formula & symmetry & case & method & remark & result & expt. \\
\hline
NbFeSe$_2$ & P2$_1$/c & sheet, 1 layer thick & r²SCAN & doubtful: it includes the strain energy of another functional's geometry & formation energy -0.63 eV atom⁻¹ & - \\
IrZn8 & - & (100) film, about 8 Å thick ({110} on the underlying cubic axes) & PBEsol & - & WF 3.99 eV & - \\
PtTe$_5$ (100) & Cmmm & thickness t = 4.1 Å & HSE06 & doubtful & WF 5.06 eV & - \\
As$_2$SSe$_2$ & R$\bar{3}$m & neutral interstitial lithium atom, 35-atom supercell & rev-vdW-DF2 & - & calculated maximum bandgap in the neighbourhood of the Fermi energy 0.361 eV; calculated energy gap between occupied and unoccupied states 0.000 eV & undoped As2SSe2 (amorphous): optical gap = 1.94 eV \\
Cs$_3$RbMg$_4$P$_4$ & I4mm & - & LDA & doubtful & orientationally averaged effective hole mass (harmonic average) 0.791 mₑ & - \\
ScTiPd$_6$ & P4/mmm & substitutional gold on the palladium site (next to 8 Pd and 4 Ti), site fraction 1/24 & HSE06 & doubtful & D(E) averaged from about 0.4 eV below to about 0.4 eV above E$_F$ 0.230 states/eV per atom & - \\
Ca$_2$Al$_2$O$_5$ (dicalcium aluminate) & Ima2 & substitutional yttrium on the calcium site, site fraction 1/8 & r2SCAN+D3(BJ) & - & total magnetic moment per cell 1 Bohr magnetons & - \\
CdHg$_2$ZnS$_4$ (100) & I$\bar{4}$2m & thickness t = 5.7 Å & LDA & doubtful: it includes the strain energy of another functional's geometry & E$_{surf}$ 0.91 J/m^2 & - \\
Sc$_4$FeCo$_3$ (100) & I4/mmm & thickness t = 6.5 Å & HSE06 & - & WF 4.13 eV & - \\
Al$_4$CO$_4$ (aluminum tetraoxycarbide) & Cmc2$_1$ & - & BLYP & - & calculated maximum bandgap in the neighbourhood of the Fermi energy 4.010 eV; calculated energy gap between occupied and unoccupied states 4.010 eV & - \\
Y2OI2 & C2/m & - & r2SCAN+D3(BJ) & - & density 5.115 g cm⁻³; average distance from each atom to its closest neighbor 2.574 Å; a 21.33 Å; lattice constant b 3.989 Å; c 6.870 Å; β (conventional cell) 95.97 degrees & - \\
MgAgCu (100) & P4/nmm & thickness t = 7.6 Å & PET-MAD-S 1.6 (machine-learned potential) & - & E$_{surf}$ 1.25 J/m^2 & - \\